Relaxed structures from a DFT study of interstitial Cu in GaAl3P4 (P-43m)

They can include metastable forms and reference structures, such as a clean host or a free molecule. Learned potentials proposed many of the starting structures, and made any amorphous part.

A periodic cell (Al18CuGa6P24, charge +1), relaxed in HSE06:
49
Lattice="-5.4726 -5.4726 5.4726 -5.4726 5.4726 5.4726 -5.4726 0 -10.9453" pbc="T T T"
Al -8.207 -0.014 -8.204
P -9.575 -1.374 -6.835
P -6.849 1.352 -6.828
P -9.562 4.089 -6.836
Al -8.204 -2.745 -5.503
Ga -10.94 -0.011 -5.467
Ga -5.426 0.024 -5.501
Al -8.21 2.722 -5.462
P -9.582 -4.13 -4.106
P -12.312 -1.375 -4.103
P -6.814 -1.368 -4.109
P -4.096 1.35 -4.079
P -9.575 1.356 -4.1
P -12.309 4.085 -4.084
Al -10.983 -2.748 -2.729
Cu -8.174 -2.75 -2.724
Al -13.675 -0.015 -2.729
Al -8.202 0.026 -2.724
Al -2.72 -0.014 -2.719
Al -10.934 2.721 -2.732
Al -5.464 2.721 -2.718
P -12.303 1.353 -1.368
P -6.822 1.353 -1.351
P -9.568 4.074 -1.351
P -9.586 -1.373 -1.344
P -4.085 -1.373 -1.348
Ga -10.972 0.023 0.049
Ga -5.456 -0.012 0.018
Al -8.186 2.72 0.012
Al -8.196 -2.748 0.054
P -12.304 -1.397 1.377
P -6.824 -1.374 1.384
P -9.55 1.351 1.378
P -4.095 1.357 1.383
P -6.836 4.087 1.388
Al -5.463 -2.748 2.747
Al -13.673 -0.052 2.749
Al -5.462 2.717 2.749
Al -8.19 -0.013 2.753
Al -10.887 2.724 2.753
P -6.835 -4.105 4.112
P -9.56 -1.387 4.106
P -12.286 1.337 4.134
P -6.831 1.357 4.114
Ga -5.505 5.42 5.444
Al -8.204 -2.754 5.488
Ga -10.888 -0.056 5.528
Al -8.194 2.721 5.48
P -9.559 1.367 6.857

A periodic cell (Al18CuGa6P24, net moment 1 μB), relaxed in HSE06:
49
Lattice="-5.4726 -5.4726 5.4726 -5.4726 5.4726 5.4726 -5.4726 0 -10.9453" pbc="T T T"
Al -8.207 -0.02 -8.203
P -9.578 -1.374 -6.831
P -6.841 1.36 -6.842
P -9.557 4.075 -6.843
Al -8.204 -2.742 -5.479
Ga -10.944 -0.011 -5.466
Ga -5.42 0.045 -5.503
Al -8.198 2.718 -5.46
P -9.59 -4.141 -4.114
P -12.303 -1.374 -4.098
P -6.807 -1.348 -4.115
P -9.575 1.361 -4.1
P -12.323 4.072 -4.085
Al -10.954 -2.747 -2.728
Cu -8.182 -2.747 -2.724
Al -13.677 -0.02 -2.73
Al -8.198 0.029 -2.726
Al -2.721 -0.018 -2.718
Al -10.935 2.721 -2.724
Al -5.462 2.721 -2.725
P -4.096 -1.373 -1.351
P -12.317 1.367 -1.363
P -9.563 4.081 -1.359
P -9.588 -1.348 -1.339
P -6.822 1.36 -1.349
Al -8.194 -2.743 0.028
Ga -5.454 -0.012 0.018
Al -8.2 2.717 0.01
Ga -10.976 0.047 0.052
P -9.553 -4.106 1.387
P -12.303 -1.392 1.379
P -6.823 -1.374 1.383
P -9.558 1.36 1.393
P -4.09 1.354 1.382
P -6.843 4.074 1.395
Al -5.463 -2.751 2.748
Al -13.67 -0.033 2.747
Al -5.462 2.719 2.748
Al -8.191 -0.02 2.755
Al -10.915 2.725 2.751
P -6.83 -4.124 4.113
P -9.547 -1.4 4.111
P -12.278 1.328 4.14
P -6.835 1.355 4.114
Ga -5.501 5.394 5.444
Al -8.19 -2.755 5.49
Ga -10.894 -0.081 5.528
Al -8.208 2.72 5.479
P -9.565 1.349 6.857

A periodic cell (Al18CuGa6P24, charge -1), relaxed in HSE06:
49
Lattice="-5.4726 -5.4726 5.4726 -5.4726 5.4726 5.4726 -5.4726 0 -10.9453" pbc="T T T"
P -6.847 1.382 -6.87
Al -8.218 -2.725 -5.465
Ga -5.424 0.088 -5.521
Al -8.195 2.728 -5.469
P -9.612 -4.144 -4.137
P -12.309 -1.362 -4.1
P -6.812 -1.306 -4.14
P -9.589 1.381 -4.117
Cu -8.191 -2.752 -2.732
Al -10.935 -2.732 -2.737
Al -5.485 -2.732 -2.738
Al -8.208 0.049 -2.744
Al -2.736 -0.014 -2.73
Al -10.945 2.732 -2.727
Al -5.477 2.734 -2.745
P -4.121 -1.364 -1.365
P -12.344 1.394 -1.37
P -6.838 1.382 -1.36
P -9.574 4.106 -1.378
P -9.599 -1.31 -1.349
Al -8.203 -2.728 -0.009
Ga -5.469 -0.003 0.006
Ga -10.988 0.088 0.039
Al -8.229 2.728 -0.006
P -9.552 -4.077 1.371
P -12.312 -1.368 1.366
P -6.838 -1.365 1.37
P -9.575 1.381 1.398
P -4.101 1.364 1.364
P -6.861 4.075 1.387
Al -5.476 -2.739 2.738
Al -13.679 -0.003 2.731
Al -8.202 -0.013 2.748
Al -2.748 -0.012 2.726
Al -5.477 2.73 2.734
P -6.84 -4.131 4.096
P -9.548 -1.402 4.102
P -4.116 -1.362 4.105
P -12.277 1.324 4.139
P -6.849 1.365 4.106
P -4.097 4.073 4.086
Ga -5.517 5.379 5.428
Al -8.186 -2.744 5.48
Ga -10.902 -0.096 5.522
Ga -5.487 -0.005 5.467
Al -8.234 2.732 5.468
P -9.582 1.345 6.848
P -6.873 4.071 6.849
Al -8.22 -0.013 8.207

A periodic cell (Al18CuGa6P24, charge +3), relaxed in HSE06:
49
Lattice="-5.4726 -5.4726 5.4726 -5.4726 5.4726 5.4726 -5.4726 0 -10.9453" pbc="T T T"
P -6.83 -1.363 -9.551
P -6.831 1.372 -6.838
Al -8.315 -2.623 -5.564
Ga -5.48 0.008 -5.456
Al -8.223 2.706 -5.486
P -9.52 -4.098 -4.11
P -12.307 -1.365 -4.095
P -6.843 -1.38 -4.102
P -9.591 1.368 -4.112
Al -8.203 0.013 -2.756
Al -10.949 -2.762 -2.746
Al -2.699 0.019 -2.738
Al -10.944 2.712 -2.727
Al -5.465 2.706 -2.722
Al -5.364 -2.621 -2.643
P -9.531 -1.403 -1.422
P -6.853 1.365 -1.37
P -4.034 -1.289 -1.301
P -12.348 1.389 -1.327
P -9.626 4.065 -1.314
Ga -10.89 -0.138 -0.065
Al -8.208 -2.764 -0.01
Ga -5.485 0.018 0.02
Al -8.207 2.713 0.004
P -6.857 -1.363 1.346
P -9.566 -4.101 1.375
P -12.322 -1.394 1.376
Cu -12.297 1.407 1.366
P -9.62 1.387 1.383
P -4.106 1.389 1.369
P -6.852 4.11 1.358
Al -5.499 -2.746 2.708
Al -8.228 -0.037 2.736
Al -2.722 0.024 2.722
Al -5.48 2.724 2.724
Al -13.746 -0.129 2.8
P -4.172 -1.295 4.031
P -12.291 1.377 4.044
P -6.806 -4.088 4.133
P -9.566 -1.392 4.1
P -6.871 1.385 4.077
P -4.105 4.083 4.099
Al -8.2 -2.753 5.484
Ga -10.909 -0.055 5.466
Ga -5.513 0.01 5.466
Al -8.181 2.73 5.492
Ga -5.458 5.418 5.459
P -9.577 1.382 6.835
Al -8.23 -0.04 8.212

A periodic cell (Al18CuGa6P24, charge +2, net moment 1 μB), relaxed in HSE06:
49
Lattice="-5.4726 -5.4726 5.4726 -5.4726 5.4726 5.4726 -5.4726 0 -10.9453" pbc="T T T"
P -6.83 -1.369 -9.554
P -6.835 1.364 -6.839
Al -8.31 -2.633 -5.559
Ga -5.477 0.008 -5.461
Al -8.225 2.715 -5.487
P -9.532 -4.105 -4.107
P -12.311 -1.365 -4.097
P -6.845 -1.385 -4.101
P -9.588 1.364 -4.109
Al -10.955 -2.754 -2.746
Al -5.369 -2.629 -2.65
Al -8.206 0.015 -2.75
Al -2.704 0.021 -2.735
Al -10.943 2.72 -2.728
Al -5.461 2.714 -2.723
P -9.538 -1.407 -1.421
P -6.85 1.363 -1.37
P -4.046 -1.302 -1.31
P -12.343 1.376 -1.334
P -9.617 4.062 -1.318
Ga -10.886 -0.123 -0.065
Al -8.209 -2.754 -0.01
Ga -5.483 0.023 0.021
Al -8.203 2.721 0.006
P -6.854 -1.371 1.349
P -9.567 -4.107 1.37
P -12.321 -1.395 1.374
Cu -12.296 1.404 1.365
P -9.61 1.374 1.38
P -4.104 1.387 1.369
P -6.85 4.109 1.36
Al -5.492 -2.74 2.715
Al -8.221 -0.03 2.74
Al -2.727 0.025 2.718
Al -5.481 2.729 2.725
Al -13.746 -0.115 2.798
P -4.159 -1.304 4.043
P -6.813 -4.092 4.123
P -9.561 -1.396 4.098
P -12.295 1.37 4.051
P -6.869 1.382 4.084
P -4.111 4.078 4.1
Al -8.2 -2.746 5.48
Ga -10.91 -0.046 5.46
Ga -5.508 0.017 5.467
Al -8.187 2.736 5.491
Ga -5.459 5.434 5.46
P -9.577 1.376 6.837
Al -8.237 -0.036 8.215

A periodic cell (Al18CuGa6P24, charge +1), relaxed in DD-RSH-CAM:
49
Lattice="-5.4726 -5.4726 5.4726 -5.4726 5.4726 5.4726 -5.4726 0 -10.9453" pbc="T T T"
Al -8.209 -0.013 -8.205
P -9.573 -1.377 -6.841
P -6.85 1.354 -6.833
P -9.558 4.079 -6.843
Al -8.205 -2.745 -5.511
Ga -10.943 -0.012 -5.467
Ga -5.421 0.027 -5.503
Al -8.208 2.722 -5.463
P -9.587 -4.135 -4.109
P -6.811 -1.365 -4.112
P -9.573 1.363 -4.098
P -4.091 1.357 -4.075
P -12.315 4.085 -4.083
Al -10.99 -2.744 -2.73
Cu -8.179 -2.749 -2.724
Al -13.677 -0.014 -2.727
Al -8.199 0.038 -2.725
Al -2.722 -0.016 -2.722
Al -10.939 2.722 -2.734
Al -5.462 2.721 -2.715
P -12.306 1.355 -1.373
P -9.566 4.07 -1.36
P -9.586 -1.367 -1.341
P -4.078 -1.378 -1.349
P -6.828 1.364 -1.35
Ga -5.456 -0.011 0.016
Al -8.191 2.724 0.015
Al -8.193 -2.745 0.062
Ga -10.973 0.026 0.053
P -12.304 -1.403 1.381
P -6.824 -1.376 1.391
P -9.546 1.354 1.385
P -4.089 1.361 1.382
P -6.837 4.081 1.393
Al -5.464 -2.751 2.749
Al -13.67 -0.059 2.748
Al -5.462 2.712 2.747
Al -8.189 -0.014 2.757
Al -10.88 2.727 2.754
P -6.84 -4.108 4.107
P -9.555 -1.392 4.105
P -12.282 1.335 4.136
P -6.835 1.361 4.113
Ga -5.506 5.414 5.438
Al -8.201 -2.755 5.485
Ga -10.886 -0.06 5.53
Al -8.195 2.718 5.484
P -6.848 -1.376 6.846
P -9.558 1.367 6.863

A periodic cell (Al18CuGa6P24, net moment 1 μB), relaxed in DD-RSH-CAM:
49
Lattice="-5.4726 -5.4726 5.4726 -5.4726 5.4726 5.4726 -5.4726 0 -10.9453" pbc="T T T"
P -9.572 -1.376 -6.838
P -6.848 1.357 -6.845
P -9.555 4.07 -6.842
Al -8.205 -2.746 -5.492
Ga -10.946 -0.016 -5.469
Ga -5.415 0.051 -5.506
Al -8.195 2.716 -5.46
P -9.593 -4.144 -4.115
P -12.311 -1.376 -4.092
P -6.807 -1.349 -4.117
P -9.575 1.366 -4.102
P -12.32 4.073 -4.081
Al -10.966 -2.748 -2.726
Cu -8.184 -2.75 -2.725
Al -13.683 -0.021 -2.731
Al -8.198 0.045 -2.727
Al -2.717 -0.022 -2.717
Al -10.936 2.717 -2.725
Al -5.464 2.717 -2.724
P -4.088 -1.377 -1.351
P -12.321 1.363 -1.371
P -9.564 4.075 -1.362
P -9.585 -1.349 -1.338
P -6.826 1.366 -1.347
Al -8.194 -2.747 0.042
Ga -5.454 -0.015 0.019
Al -8.202 2.717 0.012
Ga -10.978 0.051 0.053
P -9.55 -4.109 1.397
P -12.303 -1.396 1.381
P -6.828 -1.377 1.39
P -9.55 1.356 1.397
P -4.088 1.363 1.38
P -6.843 4.072 1.394
Al -5.464 -2.746 2.748
Al -13.669 -0.043 2.748
Al -2.738 -0.018 2.735
Al -10.901 2.725 2.75
Al -5.462 2.721 2.747
Al -8.187 -0.018 2.762
P -6.837 -4.115 4.107
P -9.549 -1.402 4.105
P -12.274 1.327 4.141
P -6.835 1.364 4.114
Ga -5.509 5.394 5.435
Al -8.192 -2.748 5.488
Ga -10.885 -0.081 5.534
Al -8.204 2.724 5.482
P -9.561 1.359 6.862

A periodic cell (Al18CuGa6P24, charge -1), relaxed in DD-RSH-CAM:
49
Lattice="-5.4726 -5.4726 5.4726 -5.4726 5.4726 5.4726 -5.4726 0 -10.9453" pbc="T T T"
P -6.859 1.376 -6.869
Al -8.213 -2.732 -5.482
Ga -5.422 0.089 -5.526
Al -8.199 2.724 -5.468
P -9.615 -4.14 -4.139
P -12.313 -1.367 -4.101
P -6.813 -1.314 -4.135
P -9.589 1.383 -4.113
Cu -8.194 -2.754 -2.733
Al -10.953 -2.738 -2.734
Al -2.725 -0.014 -2.723
Al -8.207 0.065 -2.741
Al -10.948 2.728 -2.729
Al -5.477 2.728 -2.746
P -4.11 -1.365 -1.369
P -12.346 1.384 -1.381
P -6.834 1.382 -1.358
P -9.573 4.094 -1.378
P -9.597 -1.316 -1.349
Al -8.208 -2.735 0.008
Ga -5.462 -0.007 0.01
Ga -10.993 0.09 0.042
Al -8.224 2.724 -0.006
P -9.551 -4.089 1.381
P -12.315 -1.376 1.369
P -6.843 -1.364 1.375
P -9.566 1.376 1.395
P -4.098 1.373 1.37
P -6.864 4.074 1.388
Al -5.477 -2.731 2.734
Al -13.681 -0.011 2.733
Al -2.756 -0.014 2.724
Al -10.938 2.734 2.734
Al -5.474 2.74 2.736
Al -8.199 -0.012 2.752
P -6.844 -4.111 4.099
P -9.555 -1.398 4.094
P -4.116 -1.368 4.101
P -12.276 1.328 4.14
P -6.85 1.375 4.099
P -4.089 4.076 4.087
Ga -5.526 5.38 5.419
Al -8.198 -2.732 5.479
Ga -10.894 -0.094 5.531
Ga -5.49 -0.005 5.462
Al -8.226 2.741 5.467
P -9.575 1.361 6.848
P -6.873 4.076 6.854
Al -8.224 -0.016 8.196

A periodic cell (Al18CuGa6P24, charge +3), relaxed in DD-RSH-CAM:
49
Lattice="-5.4726 -5.4726 5.4726 -5.4726 5.4726 5.4726 -5.4726 0 -10.9453" pbc="T T T"
P -6.834 -1.365 -9.552
P -6.837 1.377 -6.841
Al -8.313 -2.632 -5.565
Ga -5.481 0.004 -5.456
Al -8.221 2.71 -5.484
P -9.528 -4.096 -4.107
P -12.313 -1.369 -4.096
P -6.845 -1.383 -4.1
P -9.585 1.373 -4.109
Al -8.201 0.008 -2.757
Al -10.953 -2.764 -2.75
Al -2.701 0.016 -2.74
Al -10.947 2.709 -2.731
Al -5.466 2.71 -2.725
Al -5.367 -2.63 -2.641
P -9.526 -1.411 -1.427
P -6.853 1.371 -1.375
P -4.033 -1.293 -1.306
P -12.348 1.391 -1.341
P -9.623 4.059 -1.316
Ga -10.885 -0.132 -0.07
Al -8.204 -2.766 -0.006
Ga -5.484 0.015 0.021
Al -8.204 2.711 0.008
P -9.565 -4.096 1.378
P -12.324 -1.389 1.377
P -6.858 -1.365 1.352
Cu -12.298 1.405 1.367
P -9.608 1.388 1.385
P -4.102 1.394 1.372
P -6.851 4.106 1.364
Al -5.497 -2.746 2.709
Al -8.225 -0.035 2.736
Al -2.722 0.02 2.721
Al -5.479 2.723 2.728
Al -13.747 -0.122 2.803
P -4.168 -1.298 4.031
P -6.812 -4.084 4.124
P -9.565 -1.389 4.098
P -12.298 1.38 4.054
P -6.872 1.388 4.078
P -4.102 4.086 4.096
Al -8.202 -2.753 5.479
Ga -10.914 -0.051 5.469
Ga -5.511 0.008 5.468
Al -8.183 2.728 5.493
Ga -5.463 5.422 5.459
P -9.574 1.384 6.84
Al -8.226 -0.038 8.21

A periodic cell (Al18CuGa6P24, charge +2, net moment 1 μB), relaxed in DD-RSH-CAM:
49
Lattice="-5.4726 -5.4726 5.4726 -5.4726 5.4726 5.4726 -5.4726 0 -10.9453" pbc="T T T"
P -6.834 -1.37 -9.555
P -6.84 1.369 -6.841
Al -8.306 -2.642 -5.56
Ga -5.478 0.005 -5.461
Al -8.222 2.718 -5.485
P -9.539 -4.102 -4.105
P -12.317 -1.37 -4.098
P -6.847 -1.386 -4.099
P -9.582 1.369 -4.107
Al -8.204 0.011 -2.751
Al -10.957 -2.756 -2.749
Al -2.706 0.018 -2.738
Al -10.947 2.717 -2.733
Al -5.463 2.717 -2.725
Al -5.373 -2.638 -2.648
P -9.533 -1.414 -1.424
P -6.85 1.368 -1.374
P -4.044 -1.305 -1.314
P -12.342 1.377 -1.349
P -9.614 4.057 -1.323
Ga -10.883 -0.117 -0.07
Al -8.205 -2.756 -0.005
Ga -5.483 0.02 0.021
Al -8.201 2.718 0.009
P -9.567 -4.102 1.374
P -12.323 -1.392 1.376
P -6.855 -1.372 1.355
Cu -12.297 1.404 1.366
P -9.598 1.376 1.383
P -4.101 1.391 1.371
P -6.85 4.104 1.367
Al -5.489 -2.741 2.714
Al -8.218 -0.027 2.74
Al -2.726 0.022 2.718
Al -5.48 2.727 2.729
Al -13.746 -0.108 2.801
P -4.155 -1.308 4.041
P -6.818 -4.089 4.115
P -9.562 -1.392 4.097
P -12.301 1.372 4.063
P -6.87 1.385 4.086
P -4.107 4.081 4.096
Al -8.202 -2.747 5.476
Ga -10.917 -0.042 5.465
Ga -5.507 0.014 5.469
Al -8.19 2.734 5.492
Ga -5.463 5.437 5.459
P -9.574 1.377 6.84
Al -8.231 -0.032 8.211
